Computed values

compound; symmetry; case; theory; result; observed
RbBa2MnCl8; P-1; -; r²SCAN+U+rVV10; "energy above the convex hull 70 meV per atom; calculated density 3.29 g/cc"; -
BaZn₂Hf₂O₇; I4/mmm, #139; -; r²SCAN shifted to the HSE06 gap; "refractive index perpendicular to the c axis at 589 nm 2.06; RI at 589 nm (along c) 2.03"; -
NbCuSn; Pnma, #62; -; r²SCAN; "number of 4d electrons per niobium atom in filled states 4.5; DOS-weighted average of E − E_F over occupied Nb 4d states -2.22 eV; number of 3d electrons per copper atom in filled states 9.7; DOS-weighted average of E − E_F over occupied Cu 3d states -3.93 eV; number of 5s electrons per tin atom in filled states 1.3; DOS-weighted average of E − E_F over occupied Sn 5s states -8.62 eV"; -
La₆FeSn₂; P6̄2m, #189; -; r²SCAN; "average Bader volume of La 28.4 Å^3; average Bader volume of Fe 30.4 Å^3; average Bader volume of Sn 42.6 Å^3"; -
Hf₄Ni₂Al₅; P2/m, #10; -; r²SCAN; mean imaginary part of the interband dielectric function from 800 to 2500 nm 42; -
Y₃GaN; Cmcm, #63; -; r²SCAN; "second-order elastic constant C11 168 GPa; second-order elastic constant C12 52.1 GPa; second-order elastic constant C13 45.4 GPa; second-order elastic constant C22 140 GPa; second-order elastic constant C23 52.1 GPa; second-order elastic constant C33 172 GPa"; -
Ag₂Zn(SCN)₄; C2/c, #15; -; r²SCAN shifted to the HSE06 gap; "direct optical absorption onset E_onset at 1 μm⁻¹ 4.33 eV; calculated blueshift of the absorption onset from the bandgap 0.07 eV; direct optical absorption onset E_onset at 10 μm⁻¹ 4.71 eV; α_direct at λ = 589 nm 0.00 per μm; ideal solar cell efficiency for a 0.5 μm thick absorber with direct absorption only 0.0 %"; -
Sr₃LaMn₂Ti₂O₁₂; R3̄m, #166; -; r²SCAN+U; "first-neighbor distance r(Mn–O) 1.94 Å; first-neighbor distance r(Ti–O) 1.95 Å; first-neighbor distance r(La–O) 2.70 Å; first-neighbor distance r(Sr–O) 2.72 Å"; -
beta-NaVO₃; Pnma, #62; -; r²SCAN; ΔE_f -2.49 eV atom⁻¹; NaVO3 (C2/c): formation enthalpy -1145.8 kJ/mol (298 K)
TlInSiF6; P3m1; -; r²SCAN; "first-neighbor distance r(Si–F) 1.70 Å; first-neighbor distance r(In–F) 2.88 Å; first-neighbor distance r(Tl–F) 2.95 Å"; -
LiMg2In3; Cmmm; -; r²SCAN; "average Bader volume of Li 4.1 Å^3; average Bader volume of Mg 8.1 Å^3; average Bader volume of In 37.0 Å^3"; -
ScZrIrPd; F4̄3m, #216; recoil-free γ-ray resonance absorption by iridium-193; r²SCAN; "Ir Mössbauer isomer shift with respect to iridium metal 2.15 mm/s; quadrupole splitting (QS) at the Ir site 0.00 mm/s"; -
MnIn(BF₄)F₂; C2, #5; -; r²SCAN+U; Weiss temperature -0.66 K; -
Y₆C₃Cl₅; C2/m, #12; -; r²SCAN; "N_4d(E_F) of Y in states/(eV·Y atom) 0.34; N_2p(E_F) of C in states/(eV·C atom) 0.034; N_3p(E_F) of Cl in states/(eV·Cl atom) 0.014"; -
(NH₄)₂Nd₂(CO₃)(C₂O₄)₃·2H₂O; P1̄, #2; -; r²SCAN+rVV10; "m_h* along [011̄] 1.5 m_e; effective mass of holes at an angle of 21° to [11̄0] 9.7 m_e"; -
Sc₄ZrPt₅; P4/mmm, #123; -; r²SCAN; "average Bader volume of Sc 10.1 Å^3; average Bader volume of Zr 13.3 Å^3; average Bader volume of Pt 25.1 Å^3"; -